* Hg2NiTeO6 in R-3, no. 148, Cd on the Hg site (Cd(Hg)), 1 of 8 replaced: r²SCAN+rVV10 (remark: not the ground state) net spin moment of the cell 8 μB, largest spin moment on one atom 1.700 μB
* Y3NiCu2Al3 in P31m, no. 157, neutral Cu antisite on the Y site (Cu(Y)), 27 atoms/cell: r2SCAN meta-GGA density of states within about 0.4 eV of the Fermi level 0.648 states/eV per atom
* ZrMnZn3Cu in R3m, no. 160: DFT-LDA magnetocrystalline anisotropy (positive for an easy axis) 0.000 meV/atom, magnetocrystalline anisotropy per volume (positive for an easy axis) -0.003 MJ/m³, orbital moment of the most magnetic element 0.030 μB, energy of mixing from ZrMnZn4 and ZrMnCu4 in the F-43m structure -22.91 meV/atom, Poisson's ratio (Hill average) 0.285, longitudinal speed of sound in a polycrystal 5.455 km/s
* Mg5Zn in P4/mmm, no. 123: rev-vdW-DF2 (remark: doubtful: it includes the strain energy of another functional's geometry) formation energy 0.00 eV per atom
* Ga5AlN6 in Pm, no. 6, neutral missing Ga atom (V(Ga)) (site 5 of 5), 24 atoms/cell: AM05 (remark: doubtful: the moment doesn't fit the electron count, so bands are partly filled on this k-mesh) net spin moment of the cell 1.784 μB, largest spin moment on one atom 0.418 μB
* Hf2SnS6 in P-31m, no. 162: PET-OMat-S+D3(BJ) (machine-learned potential) volume 22.0 Å³ per atom
* Zr6MnCu in Cmmm, no. 65: r2SCAN meta-GGA density of states within about 0.4 eV of the Fermi level 0.995 states/eV per atom
* Cd2Zn5S5Se2 in R3m, no. 160, Sb on the Se site (Sb(Se)) (next to 1 Cd and 3 Zn), with 25% antimony: PBEsol+D3(BJ) calculated gap between filled and empty levels 0.000 eV
* Hf2Ta3Nb2C7 in R-3m, Si substituting for C (next to 3 Nb and 3 Ta), 14.3% Si: r2SCAN meta-GGA density of states within about 0.4 eV of the Fermi level 0.397 states/eV per atom
* Zr3Ti2S10 in C2/m, no. 12, freestanding sheet, layer count 1: DFT-LDA electron affinity 5.87 eV
* Pt3AgCu8 in Pmmm, Pd substituting for Pt (next to 12 Cu), 1 in 12: r²SCAN+rVV10 substitution energy 0.20 eV
* InGaN2 in Pm, no. 6, Zn on the In site (Zn(In)) (site 2 of 3), 1 of 6 replaced: GGA-PBEsol substitution energy 1.03 eV